Computed values

Al occupying one Ti site in a stack of orthorhombic-phase Hf0.5Zr0.5O2 between (111)-oriented TiN electrodes (in the electrode's outer plane at interface 1, at a site bonded to 3 N + 1 O + 1 Zr, 6.3×10¹³ per cm²) was studied in r2SCAN (remark: one site in one model; includes another atom's leaving its site; unstable Bader basins), where its charge state of the Al atom by Bader charge partitioning equals 0.29 e.
A neutral Al atom on Ga's site in clean (111)A surface of GaAs with 2×2 reconstruction (1.66 nm² cell) was studied in r2SCAN+rVV10, where its Bader charge of the Al atom (in the top atomic layer) equals 1.92 e, its Bader charge of the Al atom (in the third atomic layer) equals 2.07 e and its Bader charge of the Al atom (in the fifth atomic layer) equals 2.11 e.
Within r2SCAN+rVV10, Al on As's site in As2Se3 (C2/m) (on the 4i site with 6 Se neighbours at a mean 2.68 Å) (remark: this charge state isn't settled) is found to have a net atomic charge of Al from Bader analysis, defect charge state -2 of 2.25 e.
Within r2SCAN+rVV10, the added Al atom (originally bonded to 5 F) carrying 1 HCOO (the surface has 1 F fewer) on α-AlF3(01-12) with a single AlF3 ad-unit (1.92 nm² cell) (remark: a state may be metastable) is found to have a Bader charge q of the aluminum atom of 2.63 e, a Σq_Bader over the ligands of -0.84 e, an outward displacement of the Al atom of 0.34 Å, a shortest Al–surface bond length of 1.82 Å and a number of unbroken bonds between the Al atom and the surface of 3.
Within r2SCAN+rVV10, a top Al atom (originally bonded to 3 O) carrying 1 HCOO (the surface has 1 H on its O atoms) on bare a-Al2O3 (1.11 nm² cell) (remark: one patch of a glass that a learned potential made) is found to have a Bader charge q of the aluminum atom of 2.58 e, a Σq_Bader over the ligands of -0.89 e, an outward displacement of the Al atom of 0.13 Å, a shortest Al–surface bond length of 1.71 Å and a number of unbroken bonds between the Al atom and the surface of 3.
A top Al atom (originally bonded to 4 F and 2 O) carrying 1 HCOO (the surface has 1 F fewer) on AlOF (amorphous) (in a rebuilt form of the surface, 1.39 nm² cell) was studied in r2SCAN+rVV10 (remark: one site of one small amorphous model), where its Bader charge q of the aluminum atom equals 2.63 e, its Σq_Bader over the ligands equals -0.85 e, its outward displacement of the Al atom equals -0.02 Å, its shortest Al–surface bond length equals 1.78 Å and its number of unbroken bonds between the Al atom and the surface equals 5.
Within r2SCAN, Al on Si's site in alpha-Si3N4 (P31c) (on the 6c site with 4 N neighbours at a mean 1.73 Å) is found to have a net atomic charge of Al from Bader analysis, defect charge state -1 of 2.53 e.
Al on Ta's site in a stack of amorphous HfO2 between TaN(001) electrodes (in the electrode's outer plane at interface 1, at a site bonded to 5 N + 1 O, 8.0×10¹³ per cm²) was studied in PBEsol (remark: one site in one model), where its charge state of the Al atom by Bader charge partitioning equals 2.43 e.
A neutral Al atom on Si's site in H-covered 4H-SiC(000-1) (0.98 nm² cell) was studied in r2SCAN+rVV10, where its Bader charge of the Al atom (in the second atomic layer) equals 2.40 e, its Bader charge of the Al atom (in the fourth atomic layer) equals 2.40 e and its Bader charge of the Al atom (in the sixth atomic layer) equals 2.40 e.
Within r2SCAN, an Al interstitial defect (Al_{i}) in ordered PbZr0.5Ti0.5O3 (R3m) is found to have a net atomic charge of Al from Bader analysis, defect charge state +3 of 2.53 e and a net atomic charge of Al from Bader analysis, defect charge state +1 of 2.48 e.
Within HSE06, Al on Ru's site in a stack of amorphous Al2O3 between Ru(0001) electrodes (in the electrode's outer plane at interface 1, at a site bonded to 1 O + 9 Ru, 10.5×10¹³ per cm²) (remark: one site in one model; run without spin) is found to have a charge state of the Al atom by Bader charge partitioning of 2.09 e.
An Al interstitial defect (Al_{i}) in rutile SnO2 was studied in r2SCAN, where its net atomic charge of Al from Bader analysis, defect charge state +3 equals 2.58 e.
Within r2SCAN, interstitial Al in B-Ta2O5 (C2/c) is found to have a net atomic charge of Al from Bader analysis, defect charge state +3 of 2.60 e.
Al on Ga's site in beta-Ga2O3 (C2/m) (on the 4i site with 4 O neighbours at a mean 1.85 Å) was studied in r2SCAN, where its net atomic charge of Al from Bader analysis, defect charge state 0 equals 2.57 e.
Within PBEsol, Al_Mo in Mo(110)/a-SiO2/Mo(110) (O excess of 1.8 nm⁻²) (in the electrode's outer plane at interface 1, at a site bonded to 6 Mo + 2 O, 8.9×10¹³ per cm²) (remark: one site in one model) is found to have a charge state of the Al atom by Bader charge partitioning of 1.34 e.
Within r2SCAN+rVV10, an Al dopant on a Ge site (AlGe) in orthorhombic GeSe is found to have a net atomic charge of Al from Bader analysis, defect charge state +1 of 2.11 e, a net atomic charge of Al from Bader analysis, defect charge state 0 of 1.61 e and a net atomic charge of Al from Bader analysis, defect charge state -1 of 1.64 e.
An Al dopant on a Hf site (AlHf) in ordered Hf0.5Zr0.5O2 (Cmmm) was studied in r2SCAN (remark: this charge state isn't settled), where its net atomic charge of Al from Bader analysis, defect charge state +2 equals 2.60 e and its net atomic charge of Al from Bader analysis, defect charge state -1 equals 2.60 e.
Within PBEsol, Al on Pt's site in a stack of monoclinic HfO2(010) between Pt(111) electrodes (in the electrode's outer plane at interface 1, at a site bonded to 1 O + 9 Pt, 9.4×10¹³ per cm²) (remark: one site in one model) is found to have a charge state of the Al atom by Bader charge partitioning of 2.17 e.